Computed values

compound; system; theory; remark; result
amorphous oxide with a metal composition of In:Ga:Zn = 1:1:4; "O atom (neighbours Ga at 1.87 Å (which has 4 O), Zn at 1.98 Å (3 O), Zn at 2.01 Å (5 O), Zn at 2.15 Å (4 O); 2.55 Å from the defect) at an O vacancy holding one H (charge +1; as H on metal; the missing O was bonded to 1 In and 3 Zn; nearest metals Zn at 1.9 Å, Zn at 1.9 Å, Zn at 1.9 Å, In at 2.4 Å and Zn at 3.4 Å)"; HSE06 on r²SCAN geometries; "such values missed their lab check; a learned potential made the glass; the sign means little, as η is near 1"; "C_Q (e²qQ/h) of ¹⁷O -3.67 MHz; quadrupolar asymmetry parameter ηQ 0.93"
gaseous AlHBr2; -; PBE0-D3(BJ); -; "permanent electric dipole moment 0.86 D; orbital energy of the HOMO, ε_HOMO -8.63 eV; theoretical ε_LUMO − ε_HOMO 6.99 eV; zero-point energy 23.9 kJ/mol; standard entropy S° at 298 K 311 J/(mol K)"